Simulation summary

Formula, Method, Remark, Result
"asymmetrical tilt boundary (0 1 -1)/(-4 5 -1) in face-centered cubic iridium, tilt axis [111], misorientation 49.1°", r²SCAN + Landauer transport, this method missed its lab check; a form of nearly equal energy has another resistance, area-normalized resistance 0.578 fΩ m²; average probability that an electron coming from the (0 1 -1) grain is reflected 53.2 %; average probability that an electron coming from the (-4 5 -1) grain is reflected 54.4 %; specific Landauer conductance (per unit area) 0.9308 ×10¹⁵ S/m²
the Σ3 (774)/(558)[1-10] asymmetric tilt grain boundary in bcc Mo, r²SCAN + Landauer transport, this method missed its lab check; may not be converged, area-normalized resistance 0.846 fΩ m²; average electron reflection coefficient 50.4 %; specific Landauer conductance (per unit area) 0.5960 ×10¹⁵ S/m²
"the a fault with a vector of about [0.56 -0.63 0.5], which began as the Al-rich antiphase boundary on (2 1 0) with displacement vector 1/2[1 -1 1] in CsCl-type NiAl", r²SCAN + Landauer transport, this method missed its lab check on pure metals' clean boundaries; it slid to another displacement vector as it relaxed, area-normalized resistance 0.212 fΩ m²; average electron reflection coefficient 17.7 %; specific Landauer conductance (per unit area) 0.8359 ×10¹⁵ S/m²
the Σ21 (541)[-111] symmetric tilt grain boundary in fcc Au, r²SCAN + Landauer transport, this method missed its lab check; may depend on the cell's size, area-normalized resistance 0.123 fΩ m²; average electron reflection coefficient 9.94 %; specific Landauer conductance (per unit area) 0.8059 ×10¹⁵ S/m²
the asymmetric 35.4° grain boundary (1 -4 1)/(-11 -4 5) (Σ27) in bcc W, r²SCAN + Landauer transport, this method missed its lab check; a form of nearly equal energy has another resistance, area-normalized resistance 1.45 fΩ m²; average probability that an electron coming from the (1 -4 1) grain is reflected 56.0 %; average probability that an electron coming from the (-11 -4 5) grain is reflected 54.9 %; specific Landauer conductance (per unit area) 0.3816 ×10¹⁵ S/m²
asymmetric 35.4° grain boundary (1 -4 1)/(-11 -4 5) (Σ27) in L12 Al3Sc, PBEsol + Landauer transport, the same calculation in r2SCAN missed its lab check on pure metals' clean boundaries, area-normalized resistance 1.74 fΩ m²; average probability that an electron coming from the (1 -4 1) grain is reflected 50.5 %; average probability that an electron coming from the (-11 -4 5) grain is reflected 49.5 %; specific Landauer conductance (per unit area) 0.2867 ×10¹⁵ S/m²
Σ11 (7 7 10)/(1 1 14)[1-10] asymmetric tilt grain boundary in bcc Ta, r²SCAN + Landauer transport, this method missed its lab check; a lower structure may exist; may depend on the cell's size; may not be converged, area-normalized resistance 0.818 fΩ m²; average probability that an electron coming from the (7 7 10) grain is reflected 58.2 %; average probability that an electron coming from the (1 1 14) grain is reflected 59.3 %; specific Landauer conductance (per unit area) 0.7186 ×10¹⁵ S/m²
bcc-Nb ATGB Σ3 (774)/(558) (tilt axis [1-10]), PBEsol + Landauer transport, the same calculation in r2SCAN missed its lab check; may depend on the cell's size, area-normalized resistance 0.684 fΩ m²; average probability that an electron coming from the (774) grain is reflected 56.2 %; average probability that an electron coming from the (558) grain is reflected 56.5 %; specific Landauer conductance (per unit area) 0.8245 ×10¹⁵ S/m²